Co2Ag (space group I4/mmm); PBEsol; net magnetization: 1.08 μ_B/atom
AlInNSb (space group P3m1, No. 156), neutral Sb_Al defect, pure-element reservoirs, 36-atom supercell; r2SCAN (remark: doubtful); formation enthalpy: 2.36 eV
VOCl (space group Pmmn), sheet, 1 layer; PBE+D3(BJ) (remark: doubtful: differences from other cells or methods may come from unequal k-meshes, smearings or other settings); geometric thickness (center to center of the outermost atoms): 5.202 Å; b: 3.730 Å
ordered MgS0.5Te0.5 (space group Cm, No. 8), (010) facet, 8.7 Å thick layer; PBE; average nearest-neighbor distance: 2.506 Å; extent of the slab's atomic coordinates along the surface normal: 7.483 Å; shortest interatomic contact: 2.376 Å
CsKAgInBr6 (space group F-43m); LDA; atomic volume: 31.0 Å^3/atom
CuCdF4 (space group I4/mcm, No. 140), Cr_Cu defect, 1 out of 4; PBE; substitution energy E_sub: -2.40 eV
NiAs-type CrTe; SCAN; density of states N(E) averaged over approximately EF ± 0.4 eV: 0.372 states/eV per atom; spin polarization near the Fermi level: 96.62 %; maximum local spin moment: 3.980 μB [observed: ordered moment 2.45 μB (NiAs type, for Cr)]
NbTiCN (space group C2/m, No. 12), (010) facet, 7.7 Å thick layer; PBEsol; E_surf: 3.21 J/m2
2H-SnS2, Hf_Sn defect, 1 out of 9; PBE (remark: doubtful: it includes the strain energy of another functional's geometry); substitution energy E_sub: -3.39 eV
β-Si3N4, (0001) facet, 7.3 Å thick layer; PBE; E_surf: 2.69 J/m2 [observed: Si3N4 (phase not stated): mean surface energy 1.8 J/m² (clean powder surface)]
NiVF (space group R3m, No. 160); PBE; c13: 24.30 GPa; c33: 100.4 GPa; c44: 28.43 GPa; Poisson's ratio (Voigt–Reuss–Hill average): 0.356; longitudinal sound velocity vl (polycrystalline): 4.341 km s⁻¹; aggregate shear-wave velocity VS: 2.051 km s⁻¹
hcp Sr (space group P6_3/mmc, No. 194); PBE; density of states N(E) averaged over approximately EF ± 0.4 eV: 1.408 states/eV per atom